Simulation summary

* amorphous In-Ga-O with In:Ga = 1:2, O atom (bonded to 1 In and 2 Ga; 3.78 Å from the defect) at an O vacancy holding one H (charge +1; as H on metal; the missing O was bonded to 1 In and 3 Ga; nearest metals Ga at 2.1 Å, Ga at 2.1 Å, In at 2.2 Å, Ga at 2.4 Å and Ga at 3.2 Å): r²SCAN (remark: such values missed their lab check; a learned potential made the glass) oxygen-17 quadrupolar coupling C_Q 3.12 MHz, quadrupolar asymmetry 0.38
* CH3(ad) on Rh(111) precovered with the same species at an areal density of 6.0 nm⁻², 1.01 nm² cell: rev-vdW-DF2 shortest C–Rh bond length between adsorbate and surface 2.26 Å, adsorbate C–H bond length 1.12 Å